Calculated properties

Formula; Symmetry; Case; Method; Result
ZnHgBa4As4; No. 23; temperature: 300; r2SCAN+rVV10; "lattice thermal conductivity in its best direction at 300 K by the Boltzmann equation in r2SCAN 0.79 W/(m K); lattice thermal conductivity in its worst direction at 300 K by the Boltzmann equation in r2SCAN 0.69 W/(m K); ratio of the best direction's lattice thermal conductivity to the worst's at 300 K by the Boltzmann equation in r2SCAN 1.14; mean lattice thermal conductivity with one isotope of each element at 300 K by the Boltzmann equation in r2SCAN 0.74 W/(m K); mean width of the phonons, as a share of their frequency, at 300 K by the Boltzmann equation in r2SCAN 3.7 %; share of the lattice thermal conductivity that is tunnelling between modes at 300 K by the Boltzmann equation in r2SCAN 17 %"
CdRb4P2; No. 166; temperature: 300; r2SCAN+rVV10; "lattice thermal conductivity in its best direction at 300 K by the Boltzmann equation in r2SCAN 1.18 W/(m K); lattice thermal conductivity in its worst direction at 300 K by the Boltzmann equation in r2SCAN 0.97 W/(m K); ratio of the best direction's lattice thermal conductivity to the worst's at 300 K by the Boltzmann equation in r2SCAN 1.22; mean lattice thermal conductivity with one isotope of each element at 300 K by the Boltzmann equation in r2SCAN 1.12 W/(m K); mean width of the phonons, as a share of their frequency, at 300 K by the Boltzmann equation in r2SCAN 3.7 %; share of the lattice thermal conductivity that is tunnelling between modes at 300 K by the Boltzmann equation in r2SCAN 9 %"
pyrite-type CdSe2; -; temperature: 300, grain: 50; r2SCAN+rVV10; "lattice thermal conductivity in its best direction at 300 K by the Boltzmann equation in r2SCAN 1.70 W/(m K); mean lattice thermal conductivity with one isotope of each element at 300 K by the Boltzmann equation in r2SCAN 1.71 W/(m K); share of the heat-carrying phonons' scattering that is by four-phonon collisions at 300 K by the Boltzmann equation in r2SCAN 11 %; free path beyond which half of the heat is carried at 300 K by the Boltzmann equation in r2SCAN 25.7 nm; share of the lattice thermal conductivity in r2SCAN with dispersion forces at 300 K that is left in grains of 50 nm 63 %"
WRb2O4; No. 227; temperature: 300; r²SCAN; "lattice thermal conductivity in its best direction at 300 K by the Boltzmann equation in r2SCAN 1.00 W/(m K); mean lattice thermal conductivity with one isotope of each element at 300 K by the Boltzmann equation in r2SCAN 1.01 W/(m K); share of the heat-carrying phonons' scattering that is by four-phonon collisions at 300 K by the Boltzmann equation in r2SCAN 25 %; free path beyond which half of the heat is carried at 300 K by the Boltzmann equation in r2SCAN 4.4 nm"
half-Heusler PtYSb; -; temperature: 300; r²SCAN; "lattice thermal conductivity in its best direction at 300 K by the Boltzmann equation in r2SCAN 4.18 W/(m K); mean lattice thermal conductivity with one isotope of each element at 300 K by the Boltzmann equation in r2SCAN 4.19 W/(m K); share of the heat-carrying phonons' scattering that is by four-phonon collisions at 300 K by the Boltzmann equation in r2SCAN 7 %; free path beyond which half of the heat is carried at 300 K by the Boltzmann equation in r2SCAN 32.6 nm"
UTm2SrO7; No. 63; temperature: 300; r²SCAN; "lattice thermal conductivity in its best direction at 300 K by the Boltzmann equation in r2SCAN 2.67 W/(m K); mean lattice thermal conductivity with one isotope of each element at 300 K by the Boltzmann equation in r2SCAN 2.52 W/(m K); share of the heat-carrying phonons' scattering that is by four-phonon collisions at 300 K by the Boltzmann equation in r2SCAN 12 %; free path beyond which half of the heat is carried at 300 K by the Boltzmann equation in r2SCAN 18.5 nm"
CuCs3Ge4; No. 59; temperature: 300; r²SCAN; "lattice thermal conductivity in its best direction at 300 K by the Boltzmann equation in r2SCAN 0.87 W/(m K); lattice thermal conductivity in its worst direction at 300 K by the Boltzmann equation in r2SCAN 0.31 W/(m K); ratio of the best direction's lattice thermal conductivity to the worst's at 300 K by the Boltzmann equation in r2SCAN 2.80; mean lattice thermal conductivity with one isotope of each element at 300 K by the Boltzmann equation in r2SCAN 0.53 W/(m K); mean width of the phonons, as a share of their frequency, in r2SCAN at 300 K 5.2 %; share of the lattice thermal conductivity that is tunnelling between modes in r2SCAN at 300 K 16 %"
IrPS; No. 31; temperature: 300; r²SCAN; "lattice thermal conductivity in its best direction at 300 K by the Boltzmann equation in r2SCAN 71.14 W/(m K); lattice thermal conductivity in its worst direction at 300 K by the Boltzmann equation in r2SCAN 42.10 W/(m K); ratio of the best direction's lattice thermal conductivity to the worst's at 300 K by the Boltzmann equation in r2SCAN 1.69; mean lattice thermal conductivity with one isotope of each element at 300 K by the Boltzmann equation in r2SCAN 53.74 W/(m K); mean width of the phonons, as a share of their frequency, at 300 K by the Boltzmann equation in r2SCAN 0.3 %; share of the lattice thermal conductivity that is tunnelling between modes at 300 K by the Boltzmann equation in r2SCAN 0.0 %"
Cu2LaTl3S4; No. 12; temperature: 300; r2SCAN+rVV10; "lattice thermal conductivity in its best direction at 300 K by the Boltzmann equation in r2SCAN 0.75 W/(m K); lattice thermal conductivity in its worst direction at 300 K by the Boltzmann equation in r2SCAN 0.33 W/(m K); ratio of the best direction's lattice thermal conductivity to the worst's at 300 K by the Boltzmann equation in r2SCAN 2.25; mean lattice thermal conductivity with one isotope of each element at 300 K by the Boltzmann equation in r2SCAN 0.49 W/(m K); mean width of the phonons, as a share of their frequency, in r2SCAN with dispersion forces at 300 K 6.6 %; share of the lattice thermal conductivity that is tunnelling between modes in r2SCAN with dispersion forces at 300 K 32 %"
pyrite-type CoPS; -; temperature: 300; r²SCAN; "lattice thermal conductivity in its best direction at 300 K by the Boltzmann equation in r2SCAN 51.38 W/(m K); lattice thermal conductivity in its worst direction at 300 K by the Boltzmann equation in r2SCAN 51.38 W/(m K); ratio of the best direction's lattice thermal conductivity to the worst's at 300 K by the Boltzmann equation in r2SCAN 1.00; mean lattice thermal conductivity with one isotope of each element at 300 K by the Boltzmann equation in r2SCAN 53.18 W/(m K); mean width of the phonons, as a share of their frequency, at 300 K by the Boltzmann equation in r2SCAN 0.1 %; share of the lattice thermal conductivity that is tunnelling between modes at 300 K by the Boltzmann equation in r2SCAN 0.0 %"
Cs2SnTe5; I4/mcm; temperature: 300; r²SCAN; "lattice thermal conductivity in its best direction at 300 K by the Boltzmann equation in r2SCAN 0.71 W/(m K); lattice thermal conductivity in its worst direction at 300 K by the Boltzmann equation in r2SCAN 0.31 W/(m K); ratio of the best direction's lattice thermal conductivity to the worst's at 300 K by the Boltzmann equation in r2SCAN 2.29; mean lattice thermal conductivity with one isotope of each element at 300 K by the Boltzmann equation in r2SCAN 0.44 W/(m K); mean width of the phonons, as a share of their frequency, in r2SCAN at 300 K 4.0 %; share of the lattice thermal conductivity that is tunnelling between modes in r2SCAN at 300 K 22 %"
Hg2As3Br; No. 15; temperature: 300; r2SCAN+rVV10; "lattice thermal conductivity in its best direction at 300 K by the Boltzmann equation in r2SCAN 1.69 W/(m K); lattice thermal conductivity in its worst direction at 300 K by the Boltzmann equation in r2SCAN 0.68 W/(m K); ratio of the best direction's lattice thermal conductivity to the worst's at 300 K by the Boltzmann equation in r2SCAN 2.48; mean lattice thermal conductivity with one isotope of each element at 300 K by the Boltzmann equation in r2SCAN 1.16 W/(m K); mean width of the phonons, as a share of their frequency, in r2SCAN with dispersion forces at 300 K 2.4 %; share of the lattice thermal conductivity that is tunnelling between modes in r2SCAN with dispersion forces at 300 K 8 %"
PtSe2; Fd-3m; temperature: 300; r²SCAN; "lattice thermal conductivity in its best direction at 300 K by the Boltzmann equation in r2SCAN 24.88 W/(m K); lattice thermal conductivity in its worst direction at 300 K by the Boltzmann equation in r2SCAN 24.88 W/(m K); ratio of the best direction's lattice thermal conductivity to the worst's at 300 K by the Boltzmann equation in r2SCAN 1.00; mean lattice thermal conductivity with one isotope of each element at 300 K by the Boltzmann equation in r2SCAN 25.62 W/(m K); mean width of the phonons, as a share of their frequency, at 300 K by the Boltzmann equation in r2SCAN 0.3 %; share of the lattice thermal conductivity that is tunnelling between modes at 300 K by the Boltzmann equation in r2SCAN 1 %"
ordered NaBr0.4Cl0.6; No. 166; temperature: 300; r²SCAN; "lattice thermal conductivity in its best direction at 300 K by the Boltzmann equation in r2SCAN 2.20 W/(m K); mean lattice thermal conductivity with one isotope of each element at 300 K by the Boltzmann equation in r2SCAN 2.00 W/(m K); share of the heat-carrying phonons' scattering that is by four-phonon collisions at 300 K by the Boltzmann equation in r2SCAN 20 %; free path beyond which half of the heat is carried at 300 K by the Boltzmann equation in r2SCAN 7.5 nm"
InRbBr2F2; No. 123; temperature: 300; r²SCAN; "lattice thermal conductivity in its best direction at 300 K by the Boltzmann equation in r2SCAN 1.68 W/(m K); lattice thermal conductivity in its worst direction at 300 K by the Boltzmann equation in r2SCAN 1.07 W/(m K); ratio of the best direction's lattice thermal conductivity to the worst's at 300 K by the Boltzmann equation in r2SCAN 1.57; mean lattice thermal conductivity with one isotope of each element at 300 K by the Boltzmann equation in r2SCAN 1.48 W/(m K); mean width of the phonons, as a share of their frequency, in r2SCAN at 300 K 5.7 %; share of the lattice thermal conductivity that is tunnelling between modes in r2SCAN at 300 K 14 %"
CaLiCl3; No. 12; temperature: 300; r²SCAN; "lattice thermal conductivity in its best direction at 300 K by the Boltzmann equation in r2SCAN 2.67 W/(m K); lattice thermal conductivity in its worst direction at 300 K by the Boltzmann equation in r2SCAN 1.17 W/(m K); ratio of the best direction's lattice thermal conductivity to the worst's at 300 K by the Boltzmann equation in r2SCAN 2.28; mean lattice thermal conductivity with one isotope of each element at 300 K by the Boltzmann equation in r2SCAN 1.78 W/(m K); mean width of the phonons, as a share of their frequency, at 300 K by the Boltzmann equation in r2SCAN 3.7 %; share of the lattice thermal conductivity that is tunnelling between modes at 300 K by the Boltzmann equation in r2SCAN 11 %"
Zn3WN4; I-42m; temperature: 300; r²SCAN; "lattice thermal conductivity in its best direction at 300 K by the Boltzmann equation in r2SCAN 43.12 W/(m K); mean lattice thermal conductivity with one isotope of each element at 300 K by the Boltzmann equation in r2SCAN 47.91 W/(m K); share of the heat-carrying phonons' scattering that is by four-phonon collisions at 300 K by the Boltzmann equation in r2SCAN 9 %; free path beyond which half of the heat is carried at 300 K by the Boltzmann equation in r2SCAN 174.2 nm"
In2Se3; No. 44; temperature: 300; r²SCAN; "lattice thermal conductivity in its best direction at 300 K by the Boltzmann equation in r2SCAN 4.03 W/(m K); lattice thermal conductivity in its worst direction at 300 K by the Boltzmann equation in r2SCAN 1.63 W/(m K); ratio of the best direction's lattice thermal conductivity to the worst's at 300 K by the Boltzmann equation in r2SCAN 2.48; mean lattice thermal conductivity with one isotope of each element at 300 K by the Boltzmann equation in r2SCAN 2.51 W/(m K); mean width of the phonons, as a share of their frequency, at 300 K by the Boltzmann equation in r2SCAN 2.1 %; share of the lattice thermal conductivity that is tunnelling between modes at 300 K by the Boltzmann equation in r2SCAN 2 %"
SrBeF4; Pna21; temperature: 300; r²SCAN; "lattice thermal conductivity in its best direction at 300 K by the Boltzmann equation in r2SCAN 1.21 W/(m K); mean lattice thermal conductivity with one isotope of each element at 300 K by the Boltzmann equation in r2SCAN 1.14 W/(m K); share of the heat-carrying phonons' scattering that is by four-phonon collisions at 300 K by the Boltzmann equation in r2SCAN 15 %; free path beyond which half of the heat is carried at 300 K by the Boltzmann equation in r2SCAN 5.2 nm"
CuRhO2; P63/mmc; temperature: 300; r²SCAN; "lattice thermal conductivity in its best direction at 300 K by the Boltzmann equation in r2SCAN 86.60 W/(m K); mean lattice thermal conductivity with one isotope of each element at 300 K by the Boltzmann equation in r2SCAN 88.30 W/(m K); share of the heat-carrying phonons' scattering that is by four-phonon collisions at 300 K by the Boltzmann equation in r2SCAN 13 %; free path beyond which half of the heat is carried at 300 K by the Boltzmann equation in r2SCAN 126.6 nm; lattice thermal conductivity along a at 300 K by the Boltzmann equation in r2SCAN 83.99 W/(m K); lattice thermal conductivity along b at 300 K by the Boltzmann equation in r2SCAN 83.99 W/(m K)"
Rh4GaLiO8; No. 216; -; r²SCAN; "lattice thermal conductivity in its best direction at 300 K by the Boltzmann equation in r2SCAN 56.17 W/(m K); free path beyond which half of the heat is carried at 300 K by the Boltzmann equation in r2SCAN 220.5 nm; mean lattice thermal conductivity with one isotope of each element at 300 K by the Boltzmann equation in r2SCAN 56.50 W/(m K); share of the heat-carrying phonons' scattering that is by four-phonon collisions at 300 K by the Boltzmann equation in r2SCAN 3 %"
Sm2Te3; No. 62; temperature: 300; r²SCAN; "lattice thermal conductivity in its best direction at 300 K by the Boltzmann equation in r2SCAN 2.20 W/(m K); mean lattice thermal conductivity with one isotope of each element at 300 K by the Boltzmann equation in r2SCAN 1.72 W/(m K); share of the heat-carrying phonons' scattering that is by four-phonon collisions at 300 K by the Boltzmann equation in r2SCAN 8 %; free path beyond which half of the heat is carried at 300 K by the Boltzmann equation in r2SCAN 13.4 nm"
Ba2GeSe4; No. 11; temperature: 300; r2SCAN+rVV10; "lattice thermal conductivity in its best direction at 300 K by the Boltzmann equation in r2SCAN 0.74 W/(m K); mean lattice thermal conductivity with one isotope of each element at 300 K by the Boltzmann equation in r2SCAN 0.67 W/(m K); share of the heat-carrying phonons' scattering that is by four-phonon collisions at 300 K by the Boltzmann equation in r2SCAN 18 %; free path beyond which half of the heat is carried at 300 K by the Boltzmann equation in r2SCAN 11.7 nm"
OsAsP; No. 10; temperature: 300; r²SCAN; "lattice thermal conductivity in its best direction at 300 K by the Boltzmann equation in r2SCAN 31.89 W/(m K); lattice thermal conductivity in r2SCAN at 300 K in the worst direction 23.47 W/(m K); ratio of the lattice thermal conductivity in r2SCAN at 300 K in the best direction to that in the worst 1.4; mean lattice thermal conductivity with one isotope of each element at 300 K by the Boltzmann equation in r2SCAN 28.41 W/(m K); mean width of the phonons, as a share of their frequency, in r2SCAN at 300 K 0.5 %; share of the lattice thermal conductivity that is tunnelling between modes at 300 K by the Boltzmann equation in r2SCAN 0.0 %"
PdLu2O4; No. 64; -; r²SCAN; "lattice thermal conductivity in its best direction at 300 K by the Boltzmann equation in r2SCAN 18.83 W/(m K); free path beyond which half of the heat is carried at 300 K by the Boltzmann equation in r2SCAN 40.8 nm; mean lattice thermal conductivity with one isotope of each element at 300 K by the Boltzmann equation in r2SCAN 14.66 W/(m K); share of the heat-carrying phonons' scattering that is by four-phonon collisions at 300 K by the Boltzmann equation in r2SCAN 3 %"
chalcopyrite CuGaSe2; I-42d; temperature: 300; r²SCAN; "lattice thermal conductivity in its best direction at 300 K by the Boltzmann equation in r2SCAN 8.73 W/(m K); mean lattice thermal conductivity with one isotope of each element at 300 K by the Boltzmann equation in r2SCAN 8.40 W/(m K); share of the heat-carrying phonons' scattering that is by four-phonon collisions at 300 K by the Boltzmann equation in r2SCAN 15 %; free path beyond which half of the heat is carried at 300 K by the Boltzmann equation in r2SCAN 290.7 nm"
RhPS; No. 29; temperature: 300; r²SCAN; "lattice thermal conductivity in its best direction at 300 K by the Boltzmann equation in r2SCAN 41.06 W/(m K); lattice thermal conductivity in its worst direction at 300 K by the Boltzmann equation in r2SCAN 33.61 W/(m K); ratio of the best direction's lattice thermal conductivity to the worst's at 300 K by the Boltzmann equation in r2SCAN 1.22; mean lattice thermal conductivity with one isotope of each element at 300 K by the Boltzmann equation in r2SCAN 38.60 W/(m K); mean width of the phonons, as a share of their frequency, at 300 K by the Boltzmann equation in r2SCAN 0.2 %; share of the lattice thermal conductivity that is tunnelling between modes at 300 K by the Boltzmann equation in r2SCAN 0.0 %"
half-Heusler BiMgLi; -; temperature: 300; r²SCAN; "lattice thermal conductivity in its best direction at 300 K by the Boltzmann equation in r2SCAN 7.40 W/(m K); lattice thermal conductivity in its worst direction at 300 K by the Boltzmann equation in r2SCAN 7.40 W/(m K); ratio of the best direction's lattice thermal conductivity to the worst's at 300 K by the Boltzmann equation in r2SCAN 1.00; mean lattice thermal conductivity with one isotope of each element at 300 K by the Boltzmann equation in r2SCAN 7.45 W/(m K); mean width of the phonons, as a share of their frequency, at 300 K by the Boltzmann equation in r2SCAN 2.3 %; share of the lattice thermal conductivity that is tunnelling between modes at 300 K by the Boltzmann equation in r2SCAN 1 %"
Cu2TaRb5P4; No. 2; temperature: 300; r²SCAN; "lattice thermal conductivity in its best direction at 300 K by the Boltzmann equation in r2SCAN 0.75 W/(m K); mean lattice thermal conductivity with one isotope of each element at 300 K by the Boltzmann equation in r2SCAN 0.56 W/(m K); share of the heat-carrying phonons' scattering that is by four-phonon collisions at 300 K by the Boltzmann equation in r2SCAN 9 %; free path beyond which half of the heat is carried at 300 K by the Boltzmann equation in r2SCAN 13.6 nm"
Th2SrN2F4; No. 139; temperature: 300; r²SCAN; "lattice thermal conductivity in its best direction at 300 K by the Boltzmann equation in r2SCAN 8.48 W/(m K); lattice thermal conductivity in r2SCAN at 300 K in the worst direction 2.63 W/(m K); ratio of the lattice thermal conductivity in r2SCAN at 300 K in the best direction to that in the worst 3.2; mean lattice thermal conductivity with one isotope of each element at 300 K by the Boltzmann equation in r2SCAN 6.53 W/(m K); mean width of the phonons, as a share of their frequency, in r2SCAN at 300 K 2.8 %; share of the lattice thermal conductivity that is tunnelling between modes at 300 K by the Boltzmann equation in r2SCAN 5 %"
rhombohedral YOF; -; temperature: 300, grain: 20; r²SCAN; "lattice thermal conductivity in its best direction at 300 K by the Boltzmann equation in r2SCAN 8.45 W/(m K); mean lattice thermal conductivity with one isotope of each element at 300 K by the Boltzmann equation in r2SCAN 7.58 W/(m K); share of the heat-carrying phonons' scattering that is by four-phonon collisions at 300 K by the Boltzmann equation in r2SCAN 5 %; free path beyond which half of the heat is carried at 300 K by the Boltzmann equation in r2SCAN 20.2 nm"
Cr3MgNa4O12; No. 206; -; r²SCAN; "lattice thermal conductivity in its best direction at 300 K by the Boltzmann equation in r2SCAN 1.12 W/(m K); free path beyond which half of the heat is carried at 300 K by the Boltzmann equation in r2SCAN 4.7 nm; mean lattice thermal conductivity with one isotope of each element at 300 K by the Boltzmann equation in r2SCAN 1.14 W/(m K); share of the heat-carrying phonons' scattering that is by four-phonon collisions at 300 K by the Boltzmann equation in r2SCAN 17 %"